Calculated properties

| Formula | Space group | Method | Largest atom-resolved magnetic moment [μ_B] | μ<sub>0M</sub> [T] | Absolute spin polarisation at the Fermi level [%] | Energetic preference for ferromagnetism over the lowest-lying alternative ordering [meV per magnetic atom] |
|---|---|---|---|---|---|---|
| CrNb<sub>5</sub>WO<sub>4</sub> | P4/mmm | DFT (r2SCAN) | 3.02 | 0.00 | 0.00 | -49 |